Computed values

[r²SCAN] trigonal SrAlIrO6 (space group No. 149): ρλ product along the least favorable axis = 296 ×10⁻¹⁶ Ω m²
[r²SCAN] tetragonal MgPd3Al2 (space group No. 123): ρλ product along the least favorable axis = 13.6 ×10⁻¹⁶ Ω m²
[r²SCAN] Sr2Ni3PdGe4 (space group P-4m2): ρλ product along the least favorable axis = 33.9 ×10⁻¹⁶ Ω m²
[r²SCAN] tetragonal Ca2Pd4ZnSb3 (space group No. 115): ρλ product along the least favorable axis = 24.4 ×10⁻¹⁶ Ω m²
[r²SCAN] ScAuAl2 (space group Cmcm): ρλ product along the least favorable axis = 29.4 ×10⁻¹⁶ Ω m²
[r²SCAN] tetragonal Ca3NbPd12 (space group No. 123): ρλ product along the least favorable axis = 23.8 ×10⁻¹⁶ Ω m²
[r²SCAN] orthorhombic Ba3Al4 (space group No. 71): ρλ product along the least favorable axis = 127 ×10⁻¹⁶ Ω m², degree of spin polarization of the current = -17 %
[r²SCAN] tetragonal CaLaRu2Ge2 (space group No. 99): ρλ product along the least favorable axis = 23.8 ×10⁻¹⁶ Ω m²
[r²SCAN] orthorhombic Sr2MgPt2Al (space group No. 72): ρλ product along the least favorable axis = 44.8 ×10⁻¹⁶ Ω m²
[r²SCAN] orthorhombic BaSrPdSi3 (space group No. 69): ρλ product along the least favorable axis = 65.9 ×10⁻¹⁶ Ω m²
[r²SCAN] La2Zn3InAl4 (space group P-4m2): ρλ product along the least favorable axis = 35.8 ×10⁻¹⁶ Ω m²
[r²SCAN] tetragonal La2FeCo3Si4 (space group No. 115): ρλ product along the least favorable axis = 28.8 ×10⁻¹⁶ Ω m²
[r²SCAN] rhombohedral Co2NiPdAl4 (space group No. 166): ρλ product along the least favorable axis = 13.4 ×10⁻¹⁶ Ω m², degree of spin polarization of the current = 64 %
[r²SCAN] rhombohedral BaAgAu2 (space group No. 166): ρλ product along the least favorable axis = 62.6 ×10⁻¹⁶ Ω m²
[r²SCAN] monoclinic Nb2V4Ge3C3 (space group No. 15): ρλ product along the least favorable axis = 22.0 ×10⁻¹⁶ Ω m²
[r²SCAN] orthorhombic Mg3Pt2 (space group No. 71): ρλ product along the least favorable axis = 17.5 ×10⁻¹⁶ Ω m²
[r²SCAN] tetragonal ordered Zr0.5Ti1.5Mn (space group No. 123): ρλ product along the least favorable axis = 27.4 ×10⁻¹⁶ Ω m², degree of spin polarization of the current = -20 %
[r²SCAN] SrAgSi (space group P-6m2): ρλ product along the least favorable axis = 19.6 ×10⁻¹⁶ Ω m²
[r²SCAN] orthorhombic PdSn4 (space group No. 68): ρλ product along the least favorable axis = 21.8 ×10⁻¹⁶ Ω m²
[r²SCAN] orthorhombic Tb3Ru2Ge3 (space group No. 63): ρλ product along the least favorable axis = 45.7 ×10⁻¹⁶ Ω m²
[r²SCAN] Y10In3Sn3 (space group P-62m): ρλ product along the least favorable axis = 123 ×10⁻¹⁶ Ω m², degree of spin polarization of the current = 13 %
[r²SCAN] SrPdAgSn2 (space group I-4m2): ρλ product along the least favorable axis = 15.1 ×10⁻¹⁶ Ω m²
[r²SCAN] tetragonal Ca2Pd5Sn (space group No. 107): ρλ product along the least favorable axis = 118 ×10⁻¹⁶ Ω m²
[r²SCAN] tetragonal SrPt2AlGe (space group No. 129): ρλ product along the least favorable axis = 23.3 ×10⁻¹⁶ Ω m²